compound	space group	theory	result
Nb9VO25	I-4, #82	r²SCAN + SOC	valence-band spin splitting 2 meV; spin splitting ΔCB 0.00 meV
Ru3Rh	P-6m2	r2SCAN	4d-projected local density of states at the Fermi level per eV per ruthenium atom 0.69; 4d-projected local density of states at the Fermi level per eV per rhodium atom 0.91
Ni3Ir3Ga2	Pmmm	r2SCAN	DOS(EF) (with SOC) 0.60 per eV per atom
Bi2MoO6	Pbca, #61	r2SCAN	modulus of hydrostatic compression 51.9 GPa
La5Cu2Ga5	C2/m, #12	r2SCAN	formation energy -0.5 eV atom⁻¹
Pu2Br4Cl	R-3m, #166	r²SCAN+rVV10	theoretical E_gap with SO coupling 0.00 eV
Ce2C2Cl	C2/c, #15	r2SCAN	avg. Bader vol. (Ce) 21.0 Å³; avg. Bader vol. (C) 14.0 Å³; avg. Bader vol. (Cl) 28.3 Å³
CaPd4ZnSn2	R-3m, #166	r2SCAN	shear modulus 28.4 GPa; Young's modulus (Y) 75.7 GPa; lateral contraction ratio ν 0.33; D_calc 8.71 g/cm³; modulus of hydrostatic compression 56.2 GPa; universal elastic anisotropy index 2.1
perovskite sodium iron trifluoride	-	r²SCAN+U	net magnetization 0.0 Bohr magnetons per atom
MgRh2Sn4	R-3m, #166	r2SCAN	shear modulus 32.4 GPa; Young's modulus (Y) 85.7 GPa; lateral contraction ratio ν 0.32; D_calc 7.64 g/cm³; modulus of hydrostatic compression 80.8 GPa; universal elastic anisotropy index 0.16
CrNpMoO6	P-31c, #163	r²SCAN+U	m(Cr) 2.39 μ_B; m(Np) 1.48 μ_B; m(Mo) 1.73 μ_B; m(O) -0.07 μ_B
Sr2MnGe2O7	P-421m	r²SCAN+U	average on-site plus induced spin moment μs per Mn 5 μ_B